DFT results

[rev-vdW-DF2] (101) surface of α-cristobalite SiO₂ with 4.9 Q³ silanols/nm², band of the O-H stretch of hydrogen-bonded OH bonded to Si (the higher in wavenumber of 2 such; one mode per cell) at the reacting site after the step Sn-O-H* + HfCl4 → Sn-O-HfCl3* + HCl (earlier: SnCl4 binds at O-H and loses Cl as HCl, then H2O replaces the grafted group's Cl with OH, releasing HCl (three times)), 1.6 nm² cell (remark: such values missed their lab check in r2SCAN+rVV10; the product may have lower forms): harmonic frequency ω = 3538 cm-1
[r2SCAN+rVV10] Mo(110) with no preadsorbed species, band of the scissor of CH2 bonded to C and three Mo (one mode per cell) at the reacting site before the step Et* → CH2=CH2* + H* (earlier: Et is adsorbed alone), 1.1 nm² cell (remark: such values missed their lab check in r2SCAN+rVV10): harmonic frequency ω = 1313 cm-1, harmonic wavenumber with deuterium substituted for hydrogen = 992 cm-1
[r2SCAN+rVV10] clean GaN(101̄0), band of the antisymmetric C-H stretch of CH3 bonded to N (4 modes per cell) at the reacting site after the step SiMe3(NMe2) → SiMe3* + NMe2*, 1.0 nm² cell (remark: the product may have lower forms): intensity-weighted mean harmonic frequency = 2977 cm-1, anharmonic wavenumber ν̃_anh (Morse approximation) = 2839 cm-1, harmonic wavenumber with deuterium substituted for hydrogen = 2204 cm-1
[GGA-PBEsol] hydroxylated α-Al2O3(0001), with 15.3 bridging OH per nm², band of the O-H stretch of weakly hydrogen-bonded OH bonded to two Al (one mode per cell) at the reacting site after the step O-MoCl4* + H2O → O-MoCl3(OH)* + HCl (earlier: MoCl5 binds at O-H and loses Cl as HCl), 1.4 nm² cell (remark: such values missed their lab check in r2SCAN+rVV10; the product may have lower forms): harmonic frequency ω = 3669 cm-1